Compound & System & Functional & Remark & Quadrupole coupling C_Q of ⁶⁷Zn [MHz] \\
\hline
a-InGaZnO4 & Zn atom (bonded to 4 O; 2.54 Å from the defect) at an O vacancy holding two H (charge 0; as two H on metals; the missing O was bonded to 1 Ga and 3 Zn; nearest metals Zn at 1.7 Å, Zn at 1.9 Å, Zn at 2.5 Å, Ga at 3.1 Å and In at 3.4 Å) & LAK on r2SCAN geometries & such values missed their lab check; a learned potential made the glass & 25.7 \\